Computed values

We ran PBEsol on r2SCAN geometries on Zr on Ni's site at the antiphase boundary on (110) in NiAl (space group Pm-3m) (with a shift of 1/2[1-11], after sliding sideways from the ideal structure) (remark: not checked against measurements) and found that its ΔE_seg (site adjacent to the fault plane, nearest position, negative = segregation favored) is -0.803 eV.
When gaseous Hf(NH2)4 (name: tetraamidohafnium) is calculated with ωB97M-V without VV10//ωB97X-D3(BJ), the μ_tot is 0.00 D.
When an O atom (bonded to 3 In and 1 Zn; 3.87 Å from the defect) at an O vacancy (charge 0; the missing O was bonded to 2 In and 1 Ga; nearest metals Ga at 1.4 Å, In at 1.7 Å, In at 2.3 Å, Ga at 3.3 Å and Zn at 3.8 Å) in low-density amorphous InGaZnO4 (4.75 g/cm³) is calculated with r²SCAN (remark: not checked against measurements; a learned potential made the glass; with the core hole its sign may differ), the O 1s binding energy shift in the initial-state approximation, relative to the O mean in the pristine film is -0.08 eV and the initial-state contribution to the O 1s binding energy shift, referenced to the same atom with no defect present is -0.08 eV.
We ran binary-encounter-Bethe (BEB) theory on Hartree-Fock orbitals with an ωB97M-V threshold on gaseous Ir(NMe2)3 (name: tris(dimethylamido)iridium) (remark: not checked against measurements; Hartree-Fock's electronic state may differ from DFT's) and found that its maximum total EI cross section is 30.1 Å² and its E(σ_max) for electron-impact ionization is 75 eV.
We ran r2SCAN+rVV10 on hydroxylated m-HfO2(-111) with singly coordinated and bridging OH at 2.3 and 2.3 per nm² respectively, after HF adsorption of 0.8 per nm² (1.31 nm² cell) (remark: from a provisional projection) and found that its ⟨ICOHP⟩ of F–Hf bonds, added F bound to 1 Hf is -6.30 eV and its ICOBI-derived mean bond order of F–Hf bonds formed by added F having 1 Hf in the first coordination shell is 0.73.
When the reaction [C4H7O]* + HfI4 → I* + [C4H7O]HfI3* at a full inhibitor layer of butanal (bound by butanal → C4H7O* + ½ H2; 3.8 per nm²) on clean (0001) surface of ruthenium (1.57 nm² cell, gas at 10 Pa) is calculated with transition-state theory on rev-vdW-DF2//r2SCAN+rVV10 (remark: not checked against measurements; from a constrained structure, not a true saddle; the top may be a constrained point on the way into the layer; with estimated vibrations), the Arrhenius activation energy E_a with the adsorbed state as initial state, T = 250 °C is 0.44 eV, the log10 of the first-order rate constant for reaction of the adsorbed species, in s⁻¹, at 250 °C is 8.8, the log10 of the reverse rate constant in s⁻¹ at 250 °C is 0.2 and the log10(r_fwd / s⁻¹) per site at 250 °C, reverse reaction neglected is -0.9.
We ran transition-state theory with Eckart tunneling on ωB97M-V//ωB97X-D3(BJ) on the gas-phase reaction Ru(chd)(CO)2 + Si(OH)(OSiH3)3 → RuH(OSi(OSiH3)3)(chd)(CO)2 (second reactant: a molecular model of a lone silanol; surface modeled: silica; chd: 1,3-cyclohexadiene) (remark: not checked against measurements; part of the path wasn't followed, so the barrier may be higher) and found that its log10 of the fraction of collisions leading to reaction at 100 °C (high-pressure limit) is -15.9, its log10 of the fraction of collisions leading to reaction at 200 °C (high-pressure limit) is -14.3, its log10 of the fraction of collisions leading to reaction at 300 °C (high-pressure limit) is -13.3 and its log10 of the fraction of collisions leading to reaction at 400 °C (high-pressure limit) is -12.6.
When the reaction N-SiH(NMe2)2* + NH2 → N-Si(NMe2)2* + NH3 (hydrogen abstraction by a radical; following N-H* + SiH(NMe2)3 → N-SiH(NMe2)2* + HNMe2; the grafted Si is bonded to one NH of the surface) on β-Si3N4(0001) slab with 6.0 NH2 and 6.0 NH surface sites per nm² (1.50 nm² cell) is calculated with HSE06-D3(BJ)//r2SCAN+rVV10 (remark: not checked against measurements), the final-state energy with the by-product desorbed, referenced to the isolated reactants is -0.75 eV, the ΔE from infinitely separated reactants to infinitely separated products for the best of the sites tested is -0.80 eV, the reaction energy from isolated reactants to adsorbed products (before desorption) is -1.05 eV and the E_des of the gas-phase product is 0.29 eV.
When the etch step (*O)(*Si)(*SiCl)SiCl + Cl2(g) → (*Si)(*SiCl)SiCl2 + *OCl (Cl2 breaking the Si-O back bond; O inserted in one of its back bonds) on Si(100)(2×1) with two Cl atoms per dimer (one on each Si) (1.18 nm² cell) is calculated with r2SCAN+rVV10, the bond length d_Si–Cl in the product for the bond formed in the reaction is 2.08 Å and the bond length d_O–Cl in the product for the bond formed in the reaction is 1.75 Å.
When CrB-type NbB is calculated with LAK (remark: not checked against measurements), the ballistic conductance per unit area across the (001) plane is 0.570 ×10¹⁵ S/m², the ballistic conductance per unit area across the (100) plane is 0.446 ×10¹⁵ S/m², the ballistic conductance per unit area across the (010) plane is 0.556 ×10¹⁵ S/m², the ballistic conductance per unit area across the (110) plane is 0.460 ×10¹⁵ S/m², the ballistic conductance per unit area across the (101) plane is 0.498 ×10¹⁵ S/m² and the ballistic conductance per unit area across the (011) plane is 0.570 ×10¹⁵ S/m².
We ran r²SCAN on an added Pb atom in a-SiCN:H (H content 39 at.%) (charge +2, Fermi level at mid-gap, mean over cells' lowest sites) (remark: not checked against measurements; the glass is a bond-switching model; the glass settled further in some cells) and found that its insertion energy relative to bulk Pb is 3.38 eV and its solution energy relative to a free Pb atom is 0.56 eV.
When Si at an interstitial site (Si_i) in aluminum arsenide (AlAs) (charge +2, no free-carrier scattering, 1e20 defects/cm³) is calculated with HSE06 (partly with r2SCAN force constants) + T-matrix and Boltzmann transport (remark: the same calculation in r2SCAN missed its lab check on dopants that give free carriers; the defect's scattering is probably a little low), the κ_L reduction at room temperature is 72 % and the thermal resistivity increment ΔW (300 K) is 26 m K/kW.
We ran TASK on r2SCAN geometries on Tl-doped SiGe (F-43m, 7.3×10²⁰ cm⁻³, 3.12% of Ge sites substituted) (ordered alloy, periodic array of neutral dopants, at the undoped r2SCAN lattice, no spin-orbit coupling) (remark: not checked against measurements) and found that its distance of the Fermi level below the top of the valence band when as many holes are added to the undoped host's rigid bands is 0.329 eV and its N(E_F) of the undoped host with rigid bands at the same hole concentration is 3.6e+21 per eV per cm³.
We ran r2SCAN ΔSCF on Cd on Zr's site in monoclinic ZrO2 (space group P21/c) (charge 0, atom: O with 1 O at 1.48 Å and 2 Zr at 2.13 to 2.31 Å, 3.1 Å from the defect) (remark: such values missed their lab check) and found that its ΔE_B(O 1s) relative to the same site in the perfect lattice is 2.76 eV, its O 1s core-level binding energy shift relative to the average over O sites in the perfect crystal is 2.54 eV, its O 1s initial-state CLS vs. the equivalent site in defect-free bulk is 2.64 eV and its final-state relaxation contribution to the O 1s BE shift from the perfect-lattice value at the same site is 0.12 eV.
When Sr and Ge co-doped wurtzite AlN (12.5% and 12.5% of cation sites, respectively) (stress-free, one quasi-random Al36Sr6Ge6N48 cell, single domain) is calculated with HSE (remark: not checked against measurements), the piezoelectric tensor component e33 is 1.14 C m⁻², the piezoelectric tensor component e31 is -0.43 C m⁻², the piezoelectric tensor component e15 is -0.37 C m⁻² and the effective piezoelectric stress coefficient e31,f of a clamped film is -0.80 C m⁻².
We ran r2SCAN+rVV10 on polar o-ZrO2 with 6.25% of the cations replaced by Ge (clamped to the polar phase's (001) plane at -1% biaxial strain, in its own lowest orientation, one quasi-random Zr30Ge2O64 cell) and found that its average Bader charge per Ge atom is 2.52 e, its average Bader charge per Zr atom is 2.69 e and its average Bader charge per O atom is -1.34 e.